DFT results

compound, space group, case, experiment, theory, remark, result
SnWO4, P2_1/c, -, SnWO4 (phase not stated): formation enthalpy -1163 kJ/mol (298 K), r²SCAN, -, formation energy -2.00 eV per atom
Ba4Fe4MoO4(SO4)7, P1, -, -, r²SCAN+U, -, volume 14.0 Å³ per atom
Y11PaTa3MoO28, P2, -, -, r²SCAN, -, shear modulus 86 GPa; Young's modulus 218 GPa
Sr2LaMoO5N, Cmc21, (221) surface, -, r²SCAN, -, surface energy 0.73 J/m²
BaRuO3, Pna2_1, -, -, r²SCAN+U, -, formation energy -1.96 eV per atom
SrTa2O6, Pbcn, -, SrTa2O6 (phase not stated): band gap 4.4 eV (powder), HSE06, -, calculated band gap 6.02 eV
Sc4C3, I-43d, -, -, HSE06, -, calculated least direct gap 1.01 eV
Ta2Co2GaAs, I-42d, -, -, HSE06, -, bulk modulus in HSE06 208 GPa; shear modulus in HSE06 114 GPa; Young's modulus in HSE06 290 GPa
CaCN2, R-3m, -, -, "r²SCAN+U ΔSCF, scaled to measurement", -, estimated energy of Ce³⁺'s lowest 4f-5d absorption 2.94 eV
ScRhTe, P6_3mc, -, -, r²SCAN, -, formation energy -1.02 eV per atom
CsNdTe2, R-3m, -, -, HSE06, 4f levels left out, calculated band gap 1.96 eV
B2AsP, R3m, -, -, r²SCAN+rVV10, -, volume 12.6 Å³ per atom